Simulation summary

## Ba<sub>2</sub>PtAg<sub>3</sub> in #69
r2SCAN results
reflectance at 450 nm: 41 %
reflectance at 550 nm: 46 %
reflectance at 633 nm: 44 %
reflectance at 650 nm: 44 %

## La<sub>2</sub>B<sub>3</sub>Br in #187
r2SCAN results
reflectance at 450 nm: 41 %
reflectance at 550 nm: 38 %
reflectance at 633 nm: 41 %
reflectance at 650 nm: 40 %

## Nb<sub>4</sub>C<sub>3</sub>P in #194
r2SCAN results
reflectance at 450 nm: 51 %
reflectance at 550 nm: 62 %
reflectance at 633 nm: 65 %
reflectance at 650 nm: 66 %

## Ga<sub>6</sub>Al in #123
r2SCAN results
reflectance at 450 nm: 90 %
reflectance at 550 nm: 90 %
reflectance at 633 nm: 89 %
reflectance at 650 nm: 89 %

## Ta<sub>3</sub>NbAu in #2
r2SCAN results
reflectance at 450 nm: 53 %
reflectance at 550 nm: 58 %
reflectance at 633 nm: 63 %
reflectance at 650 nm: 64 %

## PrRuSi<sub>2</sub> in #11
r2SCAN results
reflectance at 450 nm: 41 %
reflectance at 550 nm: 44 %
reflectance at 633 nm: 42 %
reflectance at 650 nm: 42 %

## Sr<sub>2</sub>Pt<sub>4</sub>ZnAs<sub>3</sub> in #115
r2SCAN results
reflectance at 450 nm: 43 %
reflectance at 550 nm: 51 %
reflectance at 633 nm: 49 %
reflectance at 650 nm: 50 %

## CaCu<sub>12</sub> in #139
r2SCAN results
reflectance at 450 nm: 57 %
reflectance at 550 nm: 61 %
reflectance at 633 nm: 69 %
reflectance at 650 nm: 71 %

## Hf2RuIr in P4/mmm
r2SCAN results
reflectance at 450 nm: 42 %
reflectance at 550 nm: 42 %
reflectance at 633 nm: 51 %
reflectance at 650 nm: 51 %

## TaTe<sub>4</sub> in #124
r2SCAN+rVV10 results
reflectance at 450 nm: 43 %
reflectance at 550 nm: 44 %
reflectance at 633 nm: 44 %
reflectance at 650 nm: 43 %

## Sc<sub>2</sub>MgCu in #123
r2SCAN results
reflectance at 450 nm: 46 %
reflectance at 550 nm: 59 %
reflectance at 633 nm: 59 %
reflectance at 650 nm: 59 %

## ScRh2Si in I4/mmm
r2SCAN results
reflectance at 450 nm: 44 %
reflectance at 550 nm: 44 %
reflectance at 633 nm: 46 %
reflectance at 650 nm: 48 %

## LaRhBi<sub>2</sub> in #129
r2SCAN+rVV10 results
reflectance at 450 nm: 45 %
reflectance at 550 nm: 45 %
reflectance at 633 nm: 50 %
reflectance at 650 nm: 52 %

## PdIn<sub>6</sub> in #123
r2SCAN results
reflectance at 450 nm: 86 %
reflectance at 550 nm: 86 %
reflectance at 633 nm: 86 %
reflectance at 650 nm: 87 %

## Mg<sub>3</sub>ZrPd<sub>4</sub> in #123
r2SCAN results
reflectance at 450 nm: 51 %
reflectance at 550 nm: 57 %
reflectance at 633 nm: 64 %
reflectance at 650 nm: 66 %

## Y<sub>2</sub>PdTe in #160
r2SCAN+rVV10 results
reflectance at 450 nm: 32 %
reflectance at 550 nm: 22 %
reflectance at 633 nm: 43 %
reflectance at 650 nm: 46 %

## MgZrCuAu in F-43m
r2SCAN results
reflectance at 450 nm: 39 %
reflectance at 550 nm: 50 %
reflectance at 633 nm: 46 %
reflectance at 650 nm: 48 %

## ScAgZn<sub>4</sub> in #216
r2SCAN results
reflectance at 450 nm: 42 %
reflectance at 550 nm: 62 %
reflectance at 633 nm: 73 %
reflectance at 650 nm: 72 %

## LaAuSi3 in I4mm
r2SCAN results
reflectance at 450 nm: 59 %
reflectance at 550 nm: 61 %
reflectance at 633 nm: 60 %
reflectance at 650 nm: 60 %

## BaCuInSn<sub>2</sub> in #44
r2SCAN results
reflectance at 450 nm: 61 %
reflectance at 550 nm: 59 %
reflectance at 633 nm: 58 %
reflectance at 650 nm: 58 %

## Sr<sub>4</sub>Mg<sub>3</sub>Zn<sub>2</sub> in #12
r2SCAN results
reflectance at 450 nm: 60 %
reflectance at 550 nm: 68 %
reflectance at 633 nm: 71 %
reflectance at 650 nm: 71 %

## ThBi in #221
r2SCAN+rVV10 results
reflectance at 450 nm: 59 %
reflectance at 550 nm: 53 %
reflectance at 633 nm: 49 %
reflectance at 650 nm: 48 %

## La<sub>2</sub>YZn<sub>2</sub>Ga<sub>2</sub> in #166
r2SCAN results
reflectance at 450 nm: 57 %
reflectance at 550 nm: 64 %
reflectance at 633 nm: 66 %
reflectance at 650 nm: 66 %

## Zr<sub>2</sub>ZnSi in #38
r2SCAN results
reflectance at 450 nm: 43 %
reflectance at 550 nm: 46 %
reflectance at 633 nm: 49 %
reflectance at 650 nm: 49 %

## La<sub>8</sub>AgZn<sub>2</sub> in #12
r2SCAN results
reflectance at 450 nm: 65 %
reflectance at 550 nm: 70 %
reflectance at 633 nm: 68 %
reflectance at 650 nm: 68 %

## NbMnRuIr in F-43m
r2SCAN results
reflectance at 450 nm: 59 %
reflectance at 550 nm: 59 %
reflectance at 633 nm: 55 %
reflectance at 650 nm: 54 %

## Sc<sub>2</sub>Pt<sub>9</sub>Ga in #123
r2SCAN results
reflectance at 450 nm: 63 %
reflectance at 550 nm: 60 %
reflectance at 633 nm: 56 %
reflectance at 650 nm: 54 %

## BaPd<sub>2</sub>In in #166
r2SCAN results
reflectance at 450 nm: 43 %
reflectance at 550 nm: 46 %
reflectance at 633 nm: 49 %
reflectance at 650 nm: 50 %

## YbB<sub>6</sub> in #221
r2SCAN results
reflectance at 450 nm: 31 %
reflectance at 550 nm: 23 %
reflectance at 633 nm: 20 %
reflectance at 650 nm: 20 %

## Y<sub>4</sub>C<sub>2</sub>BiS in #187
r2SCAN results
reflectance at 450 nm: 38 %
reflectance at 550 nm: 40 %
reflectance at 633 nm: 40 %
reflectance at 650 nm: 41 %

## Sr<sub>3</sub>CaPd in #12
r2SCAN results
reflectance at 450 nm: 54 %
reflectance at 550 nm: 65 %
reflectance at 633 nm: 70 %
reflectance at 650 nm: 71 %

## HfCuAl in #189
r2SCAN results
reflectance at 450 nm: 58 %
reflectance at 550 nm: 55 %
reflectance at 633 nm: 53 %
reflectance at 650 nm: 54 %